First-principles data

When Zr5Mo2 (I4/mmm) is calculated with HSE06, the mean density of states in a window of roughly ±0.2 eV centred on E$_{F}$ is 0.912 states/eV per atom.
When Fe$_{5}$Co$_{3}$PtNi (P4mm) (-1.5% [110] uniaxial strain, lateral dimensions fixed) is calculated with MACE-MPA-0 (machine-learned potential) (remark: doubtful: it relaxed to a cell whose proportions differ from the given one's by over 8%), the strain energy E$_{s}$ is 2.740 meV atom⁻¹ and the tension-positive uniaxial stress is -4.857 GPa.
When Cu$_{8}$In$_{2}$Sb (C2/m) (using the Ag$_{8}$In$_{2}$Sb cell parameters) is calculated with PBEsol, the mean density of states in a window of roughly ±0.4 eV centred on E$_{F}$ is 0.374 states/eV per atom.
We ran MACE-MPA-0 (machine-learned potential) on LaPtBiO (P4/nmm) (remark: doubtful: it relaxed to a cell whose proportions differ from the given one's by over 8%) and found that its single-crystal elastic constant C44 is 15.62 GPa, its Voigt-Reuss-Hill Poisson ratio ν$_{VRH}$ is 0.363, its longitudinal wave velocity of the polycrystalline aggregate is 2.428 km/s, its S-wave velocity of the polycrystalline material is 1.127 km/s and its Debye temperature derived from elastic moduli is 135.2 K.